First-principles data

compound	symmetry	case	method	net magnetization [μB per atom]
LiV2O4 spinel	-	+1.5% biaxial strain in the (001) plane	rSCAN	0.4
CoNi2	P-3m1	+6.75% shear strain between [1-100] and [0001]	GGA-PBEsol	1.0